Calculated properties

* tetragonal Bi₂InTl (space group #123): PET-OMAD-S (machine-learned potential) ΔHf -0.01 eV/atom
* orthorhombic AgK₂S₄Ta (space group #70): PBE ΔHf -1.05 eV/atom
* TaTiW2 (space group F-43m): LDA (remark: doubtful: it includes the strain energy of another functional's geometry) ΔHf -0.05 eV/atom
* orthorhombic lead sulphate (space group #31): PBE ΔHf -1.46 eV/atom [measured: PbSO4 (anglesite, Pnma): formation enthalpy = -920 kJ/mol (298 K)]
* orthorhombic Au₄BiIn₇ (space group #38): RPBE ΔHf -0.15 eV/atom
* CoIr3Si4 (space group Pm): optB88-vdW (remark: doubtful: it includes the strain energy of another functional's geometry) ΔHf -0.55 eV/atom
* rhombohedral HfMoN₅Ti₃ (space group #160): SevenNet-l3i5 (machine-learned potential) ΔHf -1.42 eV/atom
* rhombohedral ordered In₀.₇₅Ga₀.₂₅P (space group #160): r²SCAN ΔHf -0.38 eV/atom
* HfMoN2 (space group P-6m2): PET-OMAD-S (machine-learned potential) ΔHf -1.09 eV/atom
* tetragonal BiFIn₂ (space group #129): SevenNet-l3i5 (machine-learned potential) ΔHf -0.87 eV/atom
* hexagonal Ba₂LiNaP₂ (space group #189): PET-OMat-S (machine-learned potential) ΔHf -0.82 eV/atom
* orthorhombic O₄TaTl (space group #36): SevenNet-l3i5 (machine-learned potential) (remark: doubtful) ΔHf -1.91 eV/atom
* orthorhombic CoFe₄Ni₂Pd (space group #38): PET-OMat-S (machine-learned potential) ΔHf 0.02 eV/atom
* monoclinic CGe₃Si₂ (space group #8): PBEsol ΔHf 0.38 eV/atom
* tetragonal BaHf₂O₆Pb (space group #123): LDA (remark: doubtful: it includes the strain energy of another functional's geometry) ΔHf -3.25 eV/atom
* monoclinic Bi₂In₃N₆Sc (space group #5): PET-MAD-S 1.6 (machine-learned potential) ΔHf 0.00 eV/atom